Computed values

KHo(CO3)2 in C2/c, neutral Ho vacancy, Ho-rich / r²SCAN / unrelaxed formation energy: 15.76 eV
In3AlN4 in Cm, neutral In vacancy defect, 2a site (0, 0, 0), In-rich conditions / r²SCAN / unrelaxed formation energy: 6.64 eV
MnFe6Ge6 in P6/mmm, neutral Fe vacancy, Fe-rich / r²SCAN / unrelaxed formation energy: 0.92 eV
LaBiO4 in C2/c, neutral La vacancy, La-rich / r²SCAN / unrelaxed formation energy: 16.40 eV
Ba3Sc(CO3)F7 in Cmcm, neutral C vacancy defect, in the carbon-rich limit / r²SCAN / unrelaxed formation energy: 10.15 eV
Nb2Rh4Zn3 in C2/m, neutral Nb vacancy defect, in the niobium-rich limit / r²SCAN / unrelaxed formation energy: 3.12 eV
Ca2Cu2Ag in C2/c, neutral Ca vacancy, Ca-rich / r²SCAN / unrelaxed formation energy: 2.23 eV
SnGe2Si in I-42d, neutral Sn vacancy defect, in the tin-rich limit / r²SCAN / unrelaxed formation energy: 3.58 eV
Bi3IrO7 in P-1, neutral Ir vacancy defect, 1b position, fractional coordinates (0, 0, 0.5), iridium-rich conditions / r²SCAN / unrelaxed formation energy: 9.44 eV
Ba2Hf7O16 in R-3, neutral Hf vacancy defect, at (0.0, 0.37, 0.88), Wyckoff 18f, μ_Hf at the Hf-rich limit / r²SCAN / unrelaxed formation energy: 18.54 eV / change of net moment: 2 μB
Nd2GeO5 in P2_1/c, neutral Ge vacancy defect, in the germanium-rich limit / r²SCAN / unrelaxed formation energy: 11.50 eV / change of net moment without 4f moments: 2 μB
low clinoenstatite magnesium metasilicate, neutral Si vacancy defect, lattice site 4e, (x, y, z) = (0.46, 0.16, 0.25), at the Si-rich chemical potential / r²SCAN / unrelaxed formation energy: 16.15 eV / change of net moment: 2 μB
strontium yttrium oxide in Pnma, neutral Y vacancy defect, Wyckoff position 4c at (0.08, 0.25, 0.39), Y-rich limit / r²SCAN / unrelaxed formation energy: 14.90 eV
Sr3Si2B6O16 in P-1, neutral Si vacancy defect, in the silicon-rich limit / r²SCAN / unrelaxed formation energy: 15.25 eV
Mn2CoGe in Imm2, neutral Co vacancy, Co-rich / r²SCAN / unrelaxed formation energy: 0.69 eV
ZnCr2Se4 in Fd-3m, neutral Cr vacancy defect, in the chromium-rich limit / r²SCAN / unrelaxed formation energy: 4.58 eV